First-principles data

At the PET-MAD-S 1.6 (machine-learned potential) level, MgInB4 (P6/mmm, No. 191) (remark: doubtful: it relaxed to a cell whose proportions differ from the given one's by over 8%) shows a stiffness matrix element C44 of 81.81 GPa, a VRH Poisson's ratio of 0.181, a longitudinal wave velocity of the polycrystalline aggregate of 8.028 km s⁻¹, a transverse sound velocity v_t of the polycrystalline aggregate of 5.012 km s⁻¹ and a Debye temperature derived from elastic moduli of 747.8 K. At the DFT-PBEsol level, CoPt7 (Fm-3m, No. 225) shows a stiffness matrix element C44 of 107.7 GPa, a largest single-site spin moment (m_max) of 2.087 μ_B, a VRH Poisson's ratio of 0.352, a longitudinal wave velocity of the polycrystalline aggregate of 4.436 km s⁻¹, a transverse sound velocity v_t of the polycrystalline aggregate of 2.118 km s⁻¹ and a Debye temperature derived from elastic moduli of 290.2 K.